{"compound": "W(NH2)Cl5 + NH3 → W(NH2)2Cl4 + HCl TS (protolysis, gas phase)", "system": "singlet pathway", "method": "ωB97X-D3(BJ)", "W···Cl separation in the bond undergoing cleavage [angstrom]": 3.44, "Mayer bond order (MBO) of the W–Cl bond being broken": 0.27, "H···N separation in the bond undergoing cleavage [angstrom]": 1.28, "Mayer bond order (MBO) of the H–N bond being broken": 0.40, "d(W–N) of the forming bond [angstrom]": 2.10, "forming-bond W-N Mayer BO": 0.85}